According to r2SCAN+rVV10, In<sub>2</sub>TeO<sub>6</sub> in P321, trigonal has a volume per atom of 12 Å3/atom.